Calculated properties

Within r2SCAN, Sn on In's site next to a vacancy of Zn in InGaZnO4 (P2/m) (with its cations ordered, on the In site with 6 O neighbours at a mean 2.19 Å, net spin 1 μB at charge 0 and 0 μB at charge -1) (remark: one charge is never the lowest (negative U); from an extrapolated curve; such values missed their lab check) is found to have a reorganisation energy λ for q = 0, starting at the q = -1 equilibrium geometry of 0.38 eV and a mean number of phonons emitted (Huang–Rhys factor) on relaxing in charge state 0 from the charge -1 geometry of 8.2.
Within binary-encounter-Bethe (BEB) theory on Hartree-Fock orbitals with an ωB97M-V threshold, gaseous SnMe2(OMe) (name: methoxodimethyltin) (remark: this method missed its lab check) is found to have a maximum total electron-impact ionization cross section of 14.2 Å².
HfS<sub>2</sub> in space group P-3m1 doped to 6.2×10²⁰ cm⁻³ with As on the S sublattice (2.08% of sites) (neutral dopants periodically arranged in the layered bulk, cell fixed to the undoped r2SCAN+rVV10 one, spin-orbit interaction omitted) was studied in LAK on r2SCAN+rVV10 geometries (remark: not checked against measurements; the valence band edge is ill-defined), where its calculated mean energy of the second-lowest minority-spin As p level in the gap (above the valence band edge) equals 0.93 eV, its calculated bottom of the second-lowest minority-spin As p level in the gap (above the valence band edge) equals 0.87 eV, its calculated top of the second-lowest minority-spin As p level in the gap (above the valence band edge) equals 0.97 eV, its filling of the second-lowest minority-spin As p level in the gap equals 0.0 % and its share on As of the second-lowest minority-spin As p level in the gap equals 34 %.
Within ωB97X-D3(BJ), the reactant complex of the gas-phase ligand exchange Ir(EtCp)(cod) + AlH3 → IrH(cod) + AlH2(EtCp) (singlet; cod: 1,5-cyclooctadiene) is found to have an Al–C separation for the bond created by the reaction of 2.84 angstrom and a Mayer bond order of the Al–C bond formed in the reaction of 0.09.
Within r2SCAN+rVV10, the etch step (*Ge)2(*SiH)Ge• + Br2(g) → (*Ge)2(*SiH)GeBr + Br(g) (the dangling bond taking Br from Br2) on H-terminated Si<sub>0.5</sub>Ge<sub>0.5</sub>(100)-(2×1) with one H per dimer atom (1.22 nm² slab model) (remark: one random arrangement of the alloy; other bonds change too; without the halogen atom's spin-orbit coupling) is found to have a zero-point vibrational energy (ZPVE) correction to the reaction energy, with reactants and products at infinite separation of 0.00 eV.
an intermediate of the gas-phase oxidative addition Ir(hfac)(CO) + CH4 → IrH(hfac)(CH3)(CO) (singlet, with both the old and the new bonds; hfac: hexafluoroacetylacetonate) was studied in PW6B95-D3(BJ)//ωB97X-D3(BJ) (remark: not checked against measurements), where its H<sub>rel</sub> (298 K, separated reactants as zero) equals -87.7 kJ/mol.
O on C's site next to a vacancy of C in 4H-SiC (P63mc) (on the hexagonal site of C and the quasi-cubic site of C, net spin 0 μB at charge +2 and 1 μB at charge +1) was studied in HISS (remark: such barriers missed their lab check, and real ones can be far lower), where its activation barrier for capture of an electron at charge +2, Marcus model equals 0.86 eV, its classical hole capture barrier at charge +1 from the configuration coordinate diagram equals 0.55 eV and its hole capture barrier from Marcus theory (initial charge state +1) equals 0.38 eV.
Within r2SCAN+rVV10//rev-vdW-DF2, the reaction 3 Al(CH3CH(CH2)CH3)3(g) + Ni(CH2CHCH2)Cp(g) → NiAl(s) + Al(CH3CH(CH2)CH3)2Cp(g) + Al(CH3CH(CH2)CH3)2(CH2CHCH2)(g) + 5 CH3C(CH2)CH3(g) + 5/2 H2(g) (remark: this method missed its lab check, putting depositions too far uphill) is found to have a reaction energy without zero-point or thermal corrections of 1.67 eV, a ΔG<sub>rxn</sub> (200 °C, each gas at 1 bar) of -2.92 eV, a ΔG<sub>rxn</sub> (300 °C, each gas at 1 bar) of -3.73 eV and a ΔG<sub>rxn</sub> (400 °C, each gas at 1 bar) of -4.55 eV.
Within r2SCAN, GeTe (No. 160) (polar rhombohedral structure, shear on the (01-1-1) plane along [10-11], other stress components relaxed) (remark: this method missed its lab check; the functionals may not fail in the same way) is found to have a ratio of ideal shear strength to shear modulus of 0.040.
Within r2SCAN, an In atom (with a share of the trapped electrons; neighbours O at 2.11, 2.21 and 2.22 Å; nearest metal Zn at 2.61 Å; 2.76 Å from the defect) at interstitial H (charge -1; as a hydroxyl; nearest metals In at 2.5 Å, In at 2.6 Å, In at 2.8 Å, In at 2.9 Å and In at 3.3 Å) in amorphous indium-zinc oxide (1:2 In:Zn) (remark: a learned potential made the glass; metals trap two of the electrons, and in HSE06 such forms are almost never as stable as charge +1; includes a lasting rearrangement of the glass) is found to have a s-electron gain inside the atomic sphere vs. the same atom with no defect of 0.23.
Rh(acac)(CO)<sub>2</sub>(a) → Rh(CH<sub>3</sub>C(O)CHC(CH<sub>2</sub>)O)(CO)<sub>2</sub>(a) + H(a) over Rh(111) with 6.4 nm⁻² of preadsorbed CH<sub>3</sub> (1.57 nm² cell, acac: acetylacetonate) was studied in harmonic transition-state theory on RPBE//rev-vdW-DF2 (remark: the barrier may be too high, as the path starts above the reactants' lowest state; any barrier to entering the layer is left out; may be too fast, as any rise to the separated fragments isn't counted), where its log10 of the probability of reaction per impinging gas molecule at 300 °C, provided the layer does not block it equals -24.7.
The band of the antisymmetric W-F stretch of F bonded to W (one mode per cell) at the reacting site before the step WF4* → WF3* + F* (earlier: WF6 dissociates at its bond to F, then the fragment gives F to the face) on bare Ru(0001) (1.0 nm² cell) was studied in PBEsol (remark: such values missed their lab check in r2SCAN+rVV10), where its harmonic vibrational frequency equals 662 cm⁻¹.
Within DD-r2SCAN, a N<sub>O</sub> center in ordered Hf<sub>0.5</sub>Zr<sub>0.5</sub>O<sub>2</sub> (No. 7) (O position, neighbour shell 2 Hf + 1 Zr averaging 2.11 Å, spin moment 1 μB at q = +2, 0 μB at q = +1, metastable at q = +2) (remark: such barriers missed their lab check, and real ones can be far lower) is found to have a ΔE<sub>b</sub> for electron capture, q = +2 (classical, from potential energy curves along the configuration coordinate) of 1.92 eV and an activation barrier for capture of an electron at charge +2, Marcus model of 1.49 eV.
Within RPBE//rev-vdW-DF2, the reaction Si<sub>3</sub>H<sub>8</sub>* → SiH<sub>3</sub>SiH<sub>2</sub>* + SiH<sub>3</sub>* on Co/Si-terminated CoSi(100) precovered with 0.6 iPr-dad per nm² (1.56 nm² cell, iPr-dad: 1,4-diisopropyl-1,4-diazabutadiene) (remark: the clean surface's value is doubtful; the clean surface's cell may differ in width) is found to have a TS energy shift, covered minus clean surface, gas-referenced of 0.26 eV.
a shorted capacitor of wurtzite Al0.67Sc0.33N (0001) between Pt(111) electrodes (8 cation planes thick, ordered alloy with zigzag chains of the rarer cation, fcc Pt strained to fit the film, abrupt single-domain model, with Ti in place of the metal of the electrode's first plane at its top interface, polarized toward the top interface, planes counted from the interface that the polarization points away from) was studied in r2SCAN+rVV10 (remark: not checked against measurements; an electrode reconstructed), where its layer-resolved density of states at E<sub>F</sub> for cation layer 7 equals 0.0084 per eV per cation and its layer-resolved density of states at E<sub>F</sub> for cation layer 8 equals 0.059 per eV per cation.
atomic O adsorbed on Si-terminated Mo3Si(110) precovered with 14.8 O per nm² (1.35 nm² cell) was studied in rev-vdW-DF2 (remark: the surface itself rearranges; the layer rearranges into a higher form than its reference, and a lower one may exist; the layer has a lower arrangement that the search missed), where its total net Bader charge summed over the adsorbate atoms equals -1.37 e, its adsorption-induced work function change equals 0.03 eV and its highest harmonic vibrational frequency of the adsorbate equals 784 cm⁻¹.
Within optB88-vdW//rev-vdW-DF2, the reaction CH2C* → CH2* + C* on Al/Cu-terminated η2-CuAl(001) (axes b < c < a) (remark: not checked against measurements) is found to have a reaction energy for separately adsorbed reactants and products of 0.19 eV.
Within HISS, Cd on Zr's site in monoclinic ZrO2 (P21/c) (net spin 0 μB at charge 0 and 1 μB at charge -1) (remark: a lower electronic state was found; one charge is never the lowest (negative U); one vibration describes it poorly; the host also self-traps holes; such barriers missed their lab check, and real ones can be far lower) is found to have a classical hole capture barrier at charge -1 from the configuration coordinate diagram of 0.30 eV.
an unsaturated bond on a Si atom bonded to three other Si atoms, close to the interface of HfSiO<sub>4</sub> on Si(001) (0.6 Å into the Si from interface 1, the upper (001) face of Si against HfSiO4, total charge 0, reaction: Si• + HF → Si-F + H) was studied in LC-ωPBE (remark: one path at one site in one model; not checked against measurements), where its ΔE of reaction, isolated reactants to isolated products equals 0.30 eV.
Within LDA, layered hexagonal (held flat) GaN with Zn on 37.5% of the cation sites and Mo on 12.5% of the cation sites (stress-free, one quasi-random Ga24Zn18Mo6N48 cell) (remark: not checked against measurements; an electronic state is unsure) is found to have an a-axis lattice constant of 3.307 angstrom and a unit-cell edge c of 4.706 angstrom.
A Pd<sub>Zn</sub> center in wurtzite ZnO (No. 186) (charge state +1, 3 unpaired electrons, free-carrier scattering neglected, directionally averaged) was studied in PBEsol (partly with r2SCAN force constants) + T-matrix and Boltzmann transport (remark: the same calculation in r2SCAN missed its lab check on dopants that give free carriers; the defect's scattering is probably a little low; leaves out scattering by the defect's spin or reorientation), where its defect concentration n<sub>d</sub> that lowers κ<sub>L</sub> by 10% at 300 K equals 1.2e+19 cm^-3 and its defect concentration n<sub>d</sub> that lowers κ<sub>L</sub> by 50% at 300 K equals 2.6e+20 cm^-3.
Within r2SCAN, a La<sub>Al</sub> center in alpha-Al<sub>2</sub>O<sub>3</sub> (No. 167) (ground-state configuration in each charge state) (remark: not checked against measurements) is found to have an algebraically smallest eigenvalue of P<sub>ij</sub>, the elastic dipole tensor, in the 0 charge state (positive if the crystal expands) of 18.4 eV, a second-largest principal component of the elastic dipole tensor for charge state 0 (positive if the defect expands the lattice) of 35.2 eV and a P<sub>1</sub> in the 0 charge state (elastic dipole principal values ordered P<sub>1</sub> ≥ P<sub>2</sub> ≥ P<sub>3</sub>, positive for dilatation of the crystal) of 35.2 eV.
La on Hf's site near the interface of monoclinic HfO2(001) on amorphous SiO2 (0.9 Å into the monoclinic HfO2 from interface 2, at a site bonded to 7 O, Fermi level at the VBM of monoclinic HfO2, against double hcp La and hcp Hf) was studied in HSE06 (remark: one site in one model; a hybrid's energy for a metal is a doubtful reference; not checked against measurements), where its formation energy for a defect charge of +1 equals 1.19 eV, its formation energy for a defect charge of 0 equals 2.71 eV and its formation energy for a defect charge of -1 equals 4.17 eV.
F_O-doped MgZnO<sub>2</sub> (Pmc21) at 3.12% site fraction, 1.3×10²¹ F/cm³ (ordered alloy, periodic array of neutral dopants, site beside 2 Mg and 2 Zn, at the undoped r2SCAN lattice, a competing form, moved to the site beside 2 Mg and 2 Zn, site symmetry m) was studied in r2SCAN (remark: not checked against measurements), where its energy relative to the preferred form with site symmetry m equals 0.04 eV, its average bond length around F equals 2.145 angstrom, its minimum nearest-neighbor bond length d<sub>min</sub> of F equals 1.989 angstrom, its longest bond length around F equals 2.337 angstrom and its F displacement from the substitutional site equals 0.10 angstrom.